When Ti$_{3}$Ru$_{4}$Sb (R$\bar{3}$m) is calculated with SevenNet-0 (machine-learned potential), the formation energy per atom is -0.65 eV per atom.
When Sr$_{3}$In$_{2}$O$_{5}$Se (P4/mmm) is calculated with PBEsol, the lowest optical phonon frequency at Γ (imaginary shown as negative) is -94.05 cm^-1.
We ran HSE06 on K4ThO4 (C2/m) and found that its a-axis lattice constant is 12.92 Å, its cell length b is 3.751 Å, its c-axis lattice parameter is 9.106 Å, its mass density is 3.965 g/cc, its mean NN distance is 2.461 Å and its cell angle beta (conventional cell) is 120.8 degrees.
When ordered CdS$_{0.8}$Se$_{0.2}$ (R3m) is calculated with PBEsol, the volume per atom is 25.5 Å³/atom.